Calculated properties

We ran PBEsol on HSE06 geometries on an N dangling bond (backed by two Si) with Se in place of the N (charge 0; 2.1 Å into the amorphous SiO2 from the interface; nearest its centre are Se at 0.0 Å, Si at 2.2 Å and Si at 2.2 Å) in a stack of SiO2/Si(001) system with nitrogen incorporation (remark: atoms' shifts narrowly missed their lab check; one small model of the interface) and found that its mean defect-induced chemical shift of the silicon 2p binding energy (initial state, 2 atoms at 2.2 Å from the defect centre) is 0.30 eV, its defect-induced O 1s XPS binding energy shift in the initial-state approximation for an atom located 3.0 Å from the center of the defect, ranked 3rd of the 3 types there in descending order of value is -0.17 eV, its defect-induced O 1s core-level binding energy shift (initial-state approximation, single atom at 3.0 Å from the defect centre, 2nd highest in value of 3 groups there) is -0.01 eV, its defect-induced O 1s BE shift without final-state effects (one atom 3.0 Å from the defect center, maximum signed value of the 3 site types there) is 0.14 eV, its defect-induced initial-state O 1s binding-energy shift for one atom 3.1 Å from the defect center (lower-valued of 2 site types at that distance) is -0.10 eV and its initial-state O 1s core-level shift (CLS) in binding energy due to the defect for a single atom at 3.1 Å from its centre (higher in value of 2 inequivalent sites there) is 0.06 eV.